{"formula": "amorphous mixed oxide of indium, gallium and zinc in the atomic proportions 5:1:6", "case": "O atom (bonded to 2 In and 2 Zn; 2.71 Å from the defect) at interstitial H (charge -1; as H on metal; nearest metals Zn at 1.7 Å, Zn at 1.8 Å, In at 2.6 Å, In at 2.9 Å and Ga at 3.0 Å)", "xc": "LAK on r2SCAN geometries", "remark": "such values missed their lab check; a learned potential made the glass; usually not the lowest form at this charge", "¹⁷O quadrupolar coupling constant C_Q [MHz]": 2.15}
{"formula": "polar orthorhombic (Pca21) HfO2 with Ba on 9.38% of the cation sites and compensating vacancies on 4.69% of the O sites", "case": "no applied stress, random alloy modelled by one Hf29Ba3O61 SQS, single-domain, axis convention: 1 the longest axis, 3 parallel to P on the fluorite-referenced branch", "xc": "r2SCAN+rVV10", "remark": "not checked against measurements; a more distorted form of the stress-free polar phase is lower", "elastic tensor component C11 [GPa]": 323, "elastic tensor component C22 [GPa]": 311, "elastic tensor component C33 [GPa]": 308, "elastic tensor component C23 [GPa]": 101, "elastic tensor component C13 [GPa]": 99, "elastic tensor component C12 [GPa]": 122}
{"formula": "a Ga dangling bond (backed by three N) near the interface of SiO2 on the polar faces of GaN", "case": "0.7 Å into the GaN from interface 1, the Ga face, (0001), of GaN against SiO2, total charge 0, reaction: Ga-H + HF → Ga-F + H2", "xc": "RPBE", "remark": "one path at one site in one model; the H2 is bound to the site; an end point may not be fully relaxed; more than one step, with one saddle converged; the path dips below its end; not checked against measurements", "energy of the transition state relative to the final state [eV]": 0.84}
{"formula": "non-crystalline In-Ga oxide of metal composition In:Ga = 3:1", "case": "O atom (neighbours In at 2.04 Å (which has 6 O), In at 2.09 Å (5 O), In at 2.13 Å (6 O); 3.0 Å from the defect) at an O vacancy (charge +1; the missing O was bonded to 1 In and 2 Ga; nearest metals Ga at 1.7 Å, Ga at 2.2 Å, In at 2.2 Å, In at 3.2 Å and Ga at 3.2 Å)", "xc": "r2SCAN meta-GGA", "remark": "a learned potential made the glass; this form is never the stable one in HSE06", "s-projected atomic spin population (PAW sphere) [electrons]": 0.003, "atomic p spin population (PAW sphere) [electrons]": 0.047}